At the rev-vdW-DF2 level, Zr₂Hf₂PtSe₁₀ [P3m1] (+1.5% uniaxial strain along [11-20]) shows an atomic volume of 24.5 Å3/atom.